gaseous BMe(NH3) (name: ammine(methyl)boron) was studied in ωB97X-D3(BJ), where its vibrational zero-point energy equals 2.066 eV. gaseous GeClBr3⁻ (doublet, anion of: tribromochlorogermane) was studied in ωB97X-D3(BJ), where its vibrational zero-point energy equals 0.088 eV, its minimum harmonic frequency ω_min equals 34 cm-1 and its maximum harmonic vibrational wavenumber equals 368 cm-1. Within ωB97X-D3(BJ), gaseous FeF3⁻ (quintet, anion of: iron trifluoride) is found to have a vibrational zero-point energy of 0.128 eV. Within ωB97X-D3(BJ), gaseous GeF3⁻ (singlet, anion of: trifluorogermyl radical) is found to have a vibrational zero-point energy of 0.147 eV. Within ωB97X-D3(BJ), gaseous SiH2(OEt)2 (name: diethoxysilane) is found to have a vibrational zero-point energy of 4.380 eV. gaseous GaHI (name: hydridoiodogallium) was studied in ωB97X-D3(BJ), where its vibrational zero-point energy equals 0.160 eV. gaseous BCl(NMe2)2 (name: chlorobis(dimethylamino)borane) was studied in ωB97X-D3(BJ), where its vibrational zero-point energy equals 4.719 eV. Within ωB97X-D3(BJ), gaseous V(O)Me2 (name: dimethyloxovanadium) is found to have a vibrational zero-point energy of 1.969 eV. gaseous TaF5(AsH3) (name: (arsine)pentafluorotantalum) was studied in ωB97X-D3(BJ), where its vibrational zero-point energy equals 0.983 eV. Within ωB97X-D3(BJ), gaseous Mo(PhEt)(CO)⁻ (doublet, anion of: carbonyl(ethylbenzene)molybdenum) is found to have a vibrational zero-point energy of 4.459 eV. Within ωB97X-D3(BJ), gaseous CH2FCH2 (name: 2-fluoroethyl radical) is found to have a vibrational zero-point energy of 1.443 eV, a minimum harmonic frequency ω_min of 129 cm-1 and a maximum harmonic vibrational wavenumber of 3296 cm-1. gaseous InHCl2 (name: dichlorohydridoindium) was studied in ωB97X-D3(BJ), where its vibrational zero-point energy equals 0.229 eV. gaseous Ti(OEt)2⁻ (doublet, anion of: diethoxotitanium) was studied in ωB97X-D3(BJ), where its vibrational zero-point energy equals 3.783 eV. Within ωB97X-D3(BJ), gaseous GaHFCl (name: chlorofluorohydridogallium) is found to have a vibrational zero-point energy of 0.279 eV. Within ωB97X-D3(BJ), gaseous BCl3(PMe3)⁻ (doublet, in loosely held pieces, anion of: trichloro(trimethylphosphine)boron) (remark: the ion is at best metastable) is found to have a vibrational zero-point energy of 3.272 eV. gaseous GeCl3(OAc)⁺ (doublet, cation of: (acetato)trichlorogermane) was studied in ωB97X-D3(BJ), where its vibrational zero-point energy equals 1.513 eV. Within ωB97X-D3(BJ), gaseous Ge(SMe)4⁻ (doublet, anion of: tetrakis(methanethiolato)germane) is found to have a vibrational zero-point energy of 4.260 eV. Within ωB97X-D3(BJ), gaseous i-C3F7CN⁻ (doublet, much stretched, anion of: heptafluoroisobutyronitrile) is found to have a vibrational zero-point energy of 1.219 eV. Within ωB97X-D3(BJ), gaseous SiO(OH) (name: hydroxooxosilicon) is found to have a vibrational zero-point energy of 0.459 eV. gaseous Mg(allyl)2 (name: bis(allyl)magnesium) was studied in ωB97X-D3(BJ), where its vibrational zero-point energy equals 3.751 eV. Within ωB97X-D3(BJ), gaseous Mo(CO)4(N2) (name: tetracarbonyl(dinitrogen)molybdenum) is found to have a vibrational zero-point energy of 1.131 eV. gaseous MoO2Cl2(SMe2) (name: dichloro(dimethyl sulfide)dioxomolybdenum) was studied in ωB97X-D3(BJ), where its vibrational zero-point energy equals 2.409 eV. Within ωB97X-D3(BJ), gaseous Ta(NtBu)Cl⁺ (doublet, cation of: (tert-butylimido)chlorotantalum) is found to have a vibrational zero-point energy of 3.504 eV. gaseous TiHF⁻ (doublet, anion of: fluorohydridotitanium) was studied in ωB97X-D3(BJ) (remark: a ground state's spin is unsure), where its vibrational zero-point energy equals 0.140 eV.